First-principles data

bond scission of adsorbed CFO that gives CO* and F* on rhodium (111)
functional: RPBE//rev-vdW-DF2
remark: not checked against measurements
Δ_rE for separately adsorbed species: -0.71 eV

CH2CHO* + O* → CH2CO* + OH* on Ru(0001)
functional: rev-vdW-DF2
remark: not checked against measurements
Δ_rE for separately adsorbed species: 0.44 eV

MoO2Br2* + Al* → MoO2Br* + AlBr* on Mo(111)
functional: optB88-vdW//rev-vdW-DF2
remark: this method puts whole depositions too far uphill
Δ_rE for separately adsorbed species: -0.15 eV

amorphous phase of SiO2, reaction Si-O + HCl → Si-Cl + H-O of one molecule with one Si-O bond, one representative site, d(Si–O) = 1.62 Å, ∠Si–O–Si = 142°, attacked Si bound to 4 O, leaving O to 2 Si
functional: r2SCAN+rVV10
remark: this method missed its lab check on reaction energies; a learned potential made the glass
Δ_rE relative to the infinitely separated molecule and glass, negative if exoergic: 1.19 eV

CH3NH2* → CH3* + NH2* on W(110)
functional: rev-vdW-DF2
remark: not checked against measurements
Δ_rE for separately adsorbed species: -1.26 eV

reaction Ir(acac)(CO)2* → Ir(CH3C(O)CC(CH3)O)(CO)2* + H* on Ir(111) precovered with 5.0 O per nm², 1.61 nm² cell, acac: acetylacetonate
functional: optB88-vdW//rev-vdW-DF2
remark: this method puts whole depositions too far uphill
Δ_rE for separately adsorbed species: -0.02 eV

reaction of adsorbed Al(N(CH3)2)2 with adsorbed TiBr4 to form adsorbed Al(N(CH3)2)2Br and TiBr3 on the Al-terminated (110) surface of γ-TiAl
functional: RPBE//rev-vdW-DF2
remark: this method puts whole depositions too far uphill; may include the slab's own magnetism
Δ_rE for separately adsorbed species: 0.02 eV

OH-Si(111) (every atop Si site bearing one OH), etch step (*Si)3Si(OH) + HCl(g) → (*Si)3SiCl + H2O(g) (HCl replacing OH), supercell cross-section 1.15 nm²
functional: HSE06-D3(BJ)//r2SCAN+rVV10
remark: not checked against measurements
reaction energy from separated reactants to separated products: -0.28 eV
reaction energy before product desorption (relative to isolated reactants): -0.44 eV
E_des of the gaseous product: 0.16 eV

bond-breaking step that turns adsorbed Al(C2H5)2Cl into adsorbed Al(C2H5)2 plus chlorine adatom on Al/Ni-terminated NiAl(110)
functional: r2SCAN+rVV10//rev-vdW-DF2
remark: this method puts whole depositions too far uphill
Δ_rE for separately adsorbed species: 0.05 eV